First-principles data

compound, symmetry, observed, method, result
NH4Sc(NH3)F4, C2, -, r2SCAN+rVV10 shifted to the HSE06 gap, long-wavelength refractive index 1.49; electronic dielectric constant 2.21; refractive index at 589 nm 1.50; optical anisotropy Δn in the long-wavelength limit 0.032; birefringence at a wavelength of 589 nm 0.033; reciprocal dispersive power 82
21R-silicon carbide, R3m, "SiC (3C, F-43m): pressure slope of the gap -3.4 meV/GPa (from re-analysis of measured pressure data); SiC (phase not stated): bulk modulus 224 GPa", r2SCAN, linear pressure coefficient of Eg -0.6 meV/GPa; theoretical ∂Eg/∂(ln V) 0.14 eV; theoretical aV (lowest direct gap) -0.23 eV; modulus of hydrostatic compression 228 GPa